crystal; symmetry; functional; result; observed
C₁₃H₁₄N₂O₄; P2₁, #4; r²SCAN+rVV10; volume per atom 8.6 A^3/atom; -
In2Se5; I4/m; r²SCAN+rVV10; volume per atom 27.0 A^3/atom; -
La₂PdZn₃; Fmmm, #69; r2SCAN; "electron occupation of the 5d subshell per lanthanum atom 2.6; centroid of the occupied La 5d PDOS (E_F = 0) -2.01 eV; electron occupation of the 4f subshell per lanthanum atom 0.2; centroid of the occupied La 4f PDOS (E_F = 0) -1.44 eV; electron occupation of the 4d subshell per palladium atom 9.3; centroid of the occupied Pd 4d PDOS (E_F = 0) -3.13 eV"; -
MgAl; Pmma; r2SCAN; DOS(E_F) 0.35 per eV per atom; -
B₂CaF₈; C2/c, #15; r²SCAN shifted to the HSE06 gap; "refractive index n along [010] at λ = 589 nm 1.29; index of refraction along a at a wavelength of 589 nm 1.30; refractive index n for 589 nm light polarised normal to (001) 1.30"; B2CaF8 (Pbca): refractive index 1.36 (single crystal, at 589 nm, middle principal value)
In₆Mg₅Y; Immm, #71; r2SCAN; "average Bader charge of Y 1.39 e; average Bader charge of Mg 1.40 e; average Bader charge of In -1.40 e"; -
CsCeBr4; Cmcm; r²SCAN+U; "shortest Ce–Br bond length 2.83 Å; shortest Cs–Br bond length 3.66 Å"; -
Al₅Pt₃Sc₂; Cmc2₁, #36; r2SCAN; "elastic tensor component C11 239 GPa; elastic tensor component C12 90.0 GPa; elastic tensor component C13 101 GPa; elastic tensor component C22 220 GPa; elastic tensor component C23 102 GPa; elastic tensor component C33 162 GPa"; -